indium zinc oxide (amorphous, 2 In per 1 Zn), In atom (bonded to 6 O; 3.00 Å from the defect) at an O vacancy holding two H (charge 0; as two H on metals; the missing O was bonded to 4 In; nearest metals In at 1.9 Å, In at 2.1 Å, In at 2.4 Å, In at 2.6 Å and In at 3.4 Å) by r2SCAN (remark: such values missed their lab check, which had only other elements; a learned potential made the glass) => indium-115 quadrupolar coupling C_Q 150 MHz, asymmetry ηQ of the quadrupole coupling tensor 0.84
amorphous oxide with a metal composition of In:Ga:Zn = 3:2:1, In atom (neighbours O at 2.05, 2.11, 2.11, 2.22 and 2.26 Å; nearest metal Ga at 2.91 Å; 2.28 Å from the defect) at an O vacancy (charge +2; the missing O was bonded to 1 In and 2 Ga; nearest metals In at 2.3 Å, Ga at 2.3 Å, Ga at 2.4 Å, In at 2.9 Å and In at 3.4 Å) by r2SCAN (remark: such values missed their lab check, which had only other elements; a learned potential made the glass; includes a lasting rearrangement of the glass; the sign means little, as η is near 1) => indium-115 quadrupolar coupling C_Q -260 MHz, asymmetry ηQ of the quadrupole coupling tensor 0.98
amorphous In-Ga oxide (In:Ga = 3:1), In atom (bonded to 4 O; 3.67 Å from the defect) at an O vacancy (charge 0; the missing O was bonded to 3 In and 1 Ga; nearest metals In at 1.7 Å, In at 2.0 Å, Ga at 2.4 Å, In at 2.7 Å and In at 3.6 Å) by r2SCAN (remark: such values missed their lab check, which had only other elements; a learned potential made the glass) => indium-115 quadrupolar coupling C_Q 199 MHz, asymmetry ηQ of the quadrupole coupling tensor 0.85
indium zinc oxide (amorphous, 5 In per 1 Zn), In atom (bonded to 5 O and 1 H; to 6 O without the defect; 1.90 Å from the defect) at an O vacancy holding two H (charge 0; as two H on metals; the missing O was bonded to 2 In and 1 Zn; nearest metals Zn at 2.0 Å, In at 2.2 Å, In at 2.5 Å, Zn at 2.7 Å and In at 3.5 Å) by LAK on r2SCAN geometries (remark: such values missed their lab check, which had only other elements; a learned potential made the glass; includes a lasting rearrangement of the glass) => indium-115 quadrupolar coupling C_Q -209 MHz
amorphous In-Ga oxide (In:Ga = 2:1), In atom (bonded to 6 O; 3.56 Å from the defect) at an O vacancy (charge 0; the missing O was bonded to 2 In and 1 Ga; nearest metals In at 1.6 Å, Ga at 1.7 Å, In at 2.6 Å, In at 3.3 Å and In at 3.6 Å) by r2SCAN (remark: such values missed their lab check, which had only other elements; a learned potential made the glass) => indium-115 quadrupolar coupling C_Q 54 MHz, asymmetry ηQ of the quadrupole coupling tensor 0.59
indium gallium oxide (amorphous, 1 In per 1 Ga), In atom (bonded to 5 O; 3.23 Å from the defect) at an O vacancy (charge 0; the missing O was bonded to 3 In and 1 Ga; nearest metals Ga at 1.6 Å, In at 2.1 Å, In at 2.3 Å, In at 2.6 Å and In at 3.2 Å) by r2SCAN (remark: such values missed their lab check, which had only other elements; a learned potential made the glass) => indium-115 quadrupolar coupling C_Q 192 MHz, asymmetry ηQ of the quadrupole coupling tensor 0.47
indium gallium oxide (amorphous, 1 In per 2 Ga), In atom (bonded to 6 O at 2.01 to 2.59 Å), defect-free, quenched sample 3 by LAK on r2SCAN geometries (remark: such values missed their lab check, which had only other elements; a learned potential made the glass; the sign means little, as η is near 1) => indium-115 quadrupolar coupling C_Q -231 MHz
amorphous oxide with a metal composition of In:Ga:Zn = 2:3:1, In atom (bonded to 5 O; to 6 O without the defect; 2.92 Å from the defect) at an O vacancy (charge +2; the missing O was bonded to 1 In and 2 Ga; nearest metals Ga at 1.9 Å, In at 2.0 Å, Ga at 2.2 Å, In at 2.9 Å and Ga at 3.6 Å) by r2SCAN (remark: such values missed their lab check, which had only other elements; a learned potential made the glass; includes a lasting rearrangement of the glass) => indium-115 quadrupolar coupling C_Q -91 MHz, asymmetry ηQ of the quadrupole coupling tensor 0.83
indium zinc oxide (amorphous, 1 In per 1 Zn), In atom (bonded to 5 O; to 4 O without the defect; 3.41 Å from the defect) at an O vacancy with one H 3.4 Å away (charge -1; as H on metal; the missing O was bonded to 3 In and 1 Zn; the metals nearest to the vacant site are Zn at 1.6 Å, In at 1.9 Å, In at 1.9 Å, In at 2.8 Å and In at 3.4 Å) by r2SCAN (remark: such values missed their lab check, which had only other elements; a learned potential made the glass; it may ionize in a larger cell; metals trap two of the electrons, and in HSE06 such forms are almost never as stable as charge +1) => indium-115 quadrupolar coupling C_Q -179 MHz, asymmetry ηQ of the quadrupole coupling tensor 0.71
amorphous In2O3, In atom (bonded to 4 O at 2.00 to 2.12 Å), defect-free, quenched sample 7 by LAK on r2SCAN geometries (remark: such values missed their lab check, which had only other elements; a learned potential made the glass) => indium-115 quadrupolar coupling C_Q -199 MHz